DFT results

Sn2SiGeO8 (Pmmm), +1% uniaxial strain along [100]
functional: DFT-PBEsol
V/N: 11 Å3/atom

beryllium gallium oxide BeGa2O4 (P21/m), +2.4% biaxial strain in the (001) plane
functional: WC
V/N: 12 Å3/atom

strontium zirconium hafnium oxide Sr3ZrHf2O9 (P4/mmm), -3% biaxial strain in the (001) plane
functional: PET-MAD-S 1.6 (machine-learned potential)
V/N: 13 Å3/atom

iron vanadium oxide FeVO3 (R3c), +3% biaxial strain in the (0001) plane
functional: SevenNet-l3i5 (machine-learned potential)
V/N: 11 Å3/atom

lanthanum barium tantalum oxide LaBa2TaO6 (C2/m)
functional: MACE-MPA-0 (machine-learned potential)
V/N: 17 Å3/atom

GaAl2N2As (P3m1)
functional: DFT-PBE
V/N: 14 Å3/atom

ordered In0.5Ga0.5Sb (P3m1)
functional: r²SCAN+D3(BJ)
V/N: 32 Å3/atom

yttrium scandium aluminum nitride YScAl2N4 (R-3m)
functional: PET-MAD-S 1.6 (machine-learned potential)
V/N: 11 Å3/atom

full-Heusler MoCo2Ge
functional: DFT-PBE
remark: doubtful
V/N: 13 Å3/atom

ordered Mg0.5Cd0.5Se (P63mc)
functional: DFT-PBE
V/N: 28 Å3/atom

chromium titanium vanadium carbide CrTi2VC4 (C2/m), +1.6% biaxial strain in the (100) plane
functional: GFN1-xTB (tight binding)
V/N: 9 Å3/atom

BiRu2AsO6 (R3), -1% biaxial strain in the (0001) plane
functional: MACE-MPA-0 (machine-learned potential)
remark: doubtful: it relaxed to a cell whose proportions differ from the given one's by over 8%
V/N: 13 Å3/atom